Interstitial B in wurtzite AlN (space group P63mc) was studied in r²SCAN with HSE06 band edges (remark: a lower state may be missing; a charge may not be stable), where its minimum stable charge state equals -3 e.